W occupying a Si site at the coincidence-site-lattice Σ5 (310)[001] symmetric tilt boundary in fluorite NiSi$_{2}$, lowest-energy site, one solute atom per 0.92 nm²
functional: r2SCAN
shortest W-Si distance from the solute: 2.45 Å
shortest W-Ni distance from the solute: 2.68 Å
Bader charge of the W solute: 0.41 e
Voronoi volume of the W solute: 13.0 Å³